{"compound": "ScNi₈P₂ (scandium nickel phosphide)", "space_group": "C2/m", "method": "r2SCAN", "density [g/cc]": 7.51, "energy relative to the most stable decomposition products [meV per atom]": 40, "cohesive energy [eV/atom]": 4.87, "density of states at the Fermi level [per eV per atom]": 0.65}
{"compound": "TlHfSe₂ (thallium hafnium selenide)", "space_group": "R3̄m", "method": "r2SCAN+rVV10", "density [g/cc]": 8.64, "cohesive energy [eV/atom]": 4.74, "density of states at the Fermi level [per eV per atom]": 0.51}
{"compound": "Y₃GaN₂ (yttrium gallium nitride)", "space_group": "P6₃/mmc", "method": "r2SCAN", "density [g/cc]": 5.59, "energy relative to the most stable decomposition products [meV per atom]": 117, "cohesive energy [eV/atom]": 5.57, "density of states at the Fermi level [per eV per atom]": 0.33}
{"compound": "Mg-Pd-In compound MgPdIn₄", "space_group": "I4/mcm", "method": "r2SCAN", "density [g/cc]": 7.34, "energy relative to the most stable decomposition products [meV per atom]": -2, "cohesive energy [eV/atom]": 2.87, "density of states at the Fermi level [per eV per atom]": 0.40}